Computed values

crystal & symmetry & theory & work function [eV] \\
\hline
(0001) Hg₂Ta₃C₂ surface & #166 & r²SCAN & 4.53 \\
(101̄7) VTiC surface & #166 & r²SCAN & 4.14 \\
(211) AlTaCo₂ surface & #123 & r²SCAN & 4.21 \\
(001) RuPdSbTe₃ surface & #4 & r2SCAN+rVV10 & 4.86 \\